Compound; Case; Theory; Remark; Electric quadrupole coupling constant C_Q of the O-17 nucleus [MHz]
a-InGaZnO4 (cooling rate 270 K/ps); "O atom (bonded to 2 Ga and 1 Zn; to 2 Ga and 2 Zn without the defect; 3.37 Å from the defect) at an O vacancy (charge +2; the missing O was bonded to 1 In, 1 Ga and 1 Zn; nearest metals Ga at 1.7 Å, Zn at 2.4 Å, In at 2.9 Å, Zn at 3.1 Å and In at 3.6 Å)"; HSE06 on r2SCAN geometries; "such values missed their lab check; a learned potential made the glass; the structure isn't a minimum in HSE06"; 6.15